First-principles data

According to RPBE//rev-vdW-DF2, SiF2CH3(ads) on the mixed Si–Ti termination of C54-TiSi2(131) (unit cell edges a < b < c) (remark: the same calculation in rev-vdW-DF2 missed its lab check) has a formation energy (against CH4(g), SiH4(g), HF(g) and H2(g)) of -2.56 eV.

According to RPBE//rev-vdW-DF2, MoF2 on the Mo/Si-terminated (110) surface of tetragonal MoSi2 (remark: the same calculation in rev-vdW-DF2 missed its lab check) has a formation energy (against Mo(s), HF(g) and H2(g)) of -0.83 eV.

At the rev-vdW-DF2 level, adsorbed SiICH3 on ZrSi2(021) (axes c < a < b) with Si termination (remark: this method missed its lab check) shows a formation energy (against CH4(g), SiH4(g), HI(g) and H2(g)) of -1.58 eV.

At the rev-vdW-DF2 level, Rh(C2H4)2Cp adsorbed on Rh(211) precovered with 7.9 O per nm² (1.78 nm² cell) (remark: this method missed its lab check on clean surfaces) shows a formation energy (against Rh(C2H4)2Cp(g)) of -1.04 eV and a change in adsorption energy from the clean surface (positive if weaker) of 1.93 eV.

According to rev-vdW-DF2, TaH2Cp2 adsorbed on N-terminated ε-TaN(10-11) (remark: this method missed its lab check; an adsorbate's ring lies on the surface, and has nearly left its metal) has a formation energy (against Ta(s), CH4(g) and H2(g)) of 7.06 eV.

According to rev-vdW-DF2, the CH2CH2OH adsorbate on Ir(111) precovered with ethylcyclopentadienyl at an areal density of 1.9 nm⁻² (1.61 nm² cell) (remark: this method missed its lab check on clean surfaces) has a formation energy (against CH4(g), H2O(g) and H2(g)) of 1.37 eV.

According to rev-vdW-DF2, CH3N adsorbate on NiAl(100), Al-terminated (remark: this method missed its lab check) has a formation energy (against CH4(g), NH3(g) and H2(g)) of -0.01 eV.

At the HSE06 hybrid DFT level, near-interface Cu_Ga in an a-Al2O3/a-InGa3Zn2O8 stack (0.4 Å into the amorphous InGa3Zn2O8 from interface 1, at a site bonded to 4 O, Fermi level at the VBM of amorphous InGa3Zn2O8, against fcc Cu and α-Ga) (remark: one site in one model; includes a wider rearrangement of the stack; not converged with the cell's size; its depth differs with its charge; a hybrid's energy for a metal is a doubtful reference; not checked against measurements) shows a formation energy (charge +3) of 1.57 eV and a formation energy (charge +2) of 2.14 eV.

At the optB88-vdW//rev-vdW-DF2 level, atomic H coadsorbed with 5.4 preadsorbed I atoms per nm² on Mo(321) (1.11 nm² cell) (remark: the same calculation in rev-vdW-DF2 missed its lab check on clean surfaces) shows a formation energy (against H2(g)) of -0.50 eV and a change in adsorption energy from the clean surface (positive if weaker) of 0.26 eV.

According to r2SCAN+rVV10, interstitial hydrogen near the interface between amorphous HfO2 and monolayer WS2 (0.4 Å into the monolayer WS2 from interface 2, bonded to 1 O at charge +1, bonded to 1 Hf at charge -1, Fermi level at the VBM of monolayer WS2, against H2 molecules) (remark: one site in one model; not checked against measurements) has a formation energy (charge +1) of -1.92 eV, a formation energy (charge 0) of 1.83 eV and a formation energy (charge -1) of 2.89 eV.

According to HSE06 hybrid DFT, interstitial oxygen near the interfaces of a ZrO2/SiO2 bilayer dielectric on Si(001) (4.7 Å into the amorphous ZrO2 from interface 3, the second interface of SiO2 with ZrO2, bonded to 1 Si + 2 Zr at charge -2, Fermi level at the VBM of Si, against O2 molecules) (remark: one site in one model; includes a wider rearrangement of the stack; the defect moves or rebonds away from this site; not converged with the cell's size; not checked against measurements) has a formation energy (charge -2) of -2.63 eV.

According to HISS, a vacant Ge site near the boundary between HfO2 and a Ge(001) substrate (7.5 Å into the Ge from interface 1, the upper (001) face of Ge against HfO2, at a site bonded to 4 Ge, Fermi level at the VBM of Ge, against Ge) (remark: one site in one model; not checked against measurements) has a formation energy (charge -3) of 5.41 eV.